First-principles data

Zr<sub>2</sub>HfSiO<sub>8</sub> [C222, no. 21] by DFT (PBE) -> mean electron effective mass 0.93 electron masses
anti-CdCl2-type Cs2O [R-3m], -3.6% biaxial strain in the (0001) plane, other dimensions held by DFT (PBE) -> mean electron effective mass 0.49 electron masses
Pb3SnTi2O9 [Cmmm] by PBE+U (remark: doubtful) -> mean electron effective mass 0.31 electron masses
GeSi<sub>2</sub>N<sub>4</sub> [Pm, no. 6], -3% (100) biaxial strain, out-of-plane dimension fixed by RPBE -> mean electron effective mass 0.45 electron masses
gamma-triphosphorus pentanitride, -1.2% isotropic strain within the (001) plane by PBEsol+D3(BJ) -> mean electron effective mass 0.94 electron masses
Zn<sub>5</sub>HgS<sub>6</sub> [Pm, no. 6], lattice parameters set to HgZn<sub>5</sub>Se<sub>6</sub> values by rSCAN -> mean electron effective mass 0.14 electron masses
ordered K<sub>0.5</sub>Li<sub>0.5</sub>NbO<sub>3</sub> [R3m, no. 160] by SCAN -> mean electron effective mass 1.90 electron masses
kyawthuite (BiSbO4) [C2/c], +1.2% shear strain between [010] and [001] by DFT (PBEsol) -> mean electron effective mass 0.71 electron masses
ferroelectric lithium tantalate, +1.5% [11-20] uniaxial strain, lateral dimensions fixed by DFT (PBE) -> mean electron effective mass 0.94 electron masses
GaAsP<sub>2</sub>Te<sub>6</sub> [P2<sub>1</sub>, no. 4] by SCAN (remark: doubtful: the gap is so narrow that the bands may be inverted) -> mean electron effective mass 0.59 electron masses
PbTiO4 [Cmmm], -1.2% biaxial strain in the (001) plane by DFT-LDA -> mean electron effective mass 0.30 electron masses
ordered Ba<sub>0.5</sub>Sr<sub>0.5</sub>TiO<sub>3</sub> [P4mm, no. 99] by r2SCAN meta-GGA -> mean electron effective mass 0.68 electron masses
Ge<sub>3</sub>Sc<sub>2</sub>Se<sub>3</sub>Te<sub>3</sub> [C2/m, no. 12], uniaxially strained by +0.8% along [001] by DFT (PBE) (remark: doubtful: the gap is so narrow that the bands may be inverted) -> mean electron effective mass 0.60 electron masses
B<sub>4</sub>N<sub>3</sub>P [Amm2, no. 38] by GFN1-xTB (tight binding) (remark: doubtful: the gap is so narrow that the bands may be inverted) -> mean electron effective mass 0.79 electron masses
ordered NaTa<sub>0.5</sub>Nb<sub>0.5</sub>O<sub>3</sub> [R3, no. 146], -1% isotropic strain within the (0001) plane by DFT (PBE) -> mean electron effective mass 0.77 electron masses
YAgS<sub>2</sub> [R-3m, no. 166], lattice parameters set to KYS<sub>2</sub> values by RPBE -> mean electron effective mass 0.23 electron masses